Simulation summary

Q: What does DFT-r2SCAN give for bismuth iron chloride (BiFeCl₄) (Pban, No. 50)?
A: The incompressibility is 6 GPa.

Q: What does DFT-r2SCAN give for CaYCrNbO₆ (Pc, No. 7)?
A: The highest magnetic moment on any atom is 2.42 μB, the μ_0M_s is 0.00 T and the energetic preference for ferromagnetism over the lowest-lying alternative ordering is -32 meV per magnetic atom.